## MgMn4Ge3 (Cmmm)
r2SCAN results
ρ_calc: 6.13 g/cm3
E_compound − E_competing phases: 149 meV atom⁻¹
atomization energy per atom: 3.36 eV/atom
density of states at the Fermi level: 0.32 per eV per atom